Calculated properties

Formula	Space group	Case	Method	Remark	Result
LaIrCoSi2	I-4m2	neutral cobalt vacancy (V(Co)), pure-element reservoirs, 25-atom supercell	DFT (PBEsol)	-	formation energy E_f 1.85 eV
Ba3CaF8	I4/mmm	neutral Ba vacancy (site 1 of 2), 24-atom cell, from the pure elements	DFT (PBEsol)	doubtful: it relaxed to a cell whose proportions differ from the given one's by over 8%	formation energy E_f 13.22 eV
Ti2InN	R-3m	-	DFT (PBEsol)	-	density of states N(E) averaged over approximately E_F ± 0.4 eV 0.596 states/eV per atom
TaCo4Al3	I4/mmm	(100)-oriented surface, 8.2 Å thick	HSE12	-	density of states N(E) averaged over approximately E_F ± 0.2 eV 0.264 states/eV per atom; spin polarisation in the vicinity of the Fermi level 9.46 %; largest local magnetic moment (spin contribution) 1.669 μB
BaNiSnGe2	I4mm	(100) surface, 4.6 Å film	HSE06 hybrid DFT	-	electron work function 3.48 eV
Hf2ZrVSe8	P2/m	titanium substitutional on hafnium (Ti(Hf)) (site 1 of 2), substituted fraction x = 1/4	HSE06+D3(BJ)	-	net spin magnetization integrated over the cell 2.437 μB; largest local magnetic moment (spin contribution) 1.622 μB
Au5Zn2Al2	C2/m	(001) surface, 20.7 Å film	PET-OMAD-S (machine-learned potential)	doubtful: the cells may differ in a second way, such as a distortion that only some of them made, so their differences needn't come from the stated change	surface energy per unit area 0.82 J/m²
VSn	-	(10-11) film, about 8 Å thick, with Pb for the outermost Sn	DFT (PBEsol)	-	net spin moment 0.02 Bohr magnetons per atom